Within r²SCAN+SOC, Cu4InSn2Bi (Pmm2) (remark: doubtful: it includes the strain energy of another functional's geometry) is found to have a Cu4Sn3Bi–Cu4In3Bi mixing energy (Pmm2 endmembers as reference) of -11.14 meV/atom.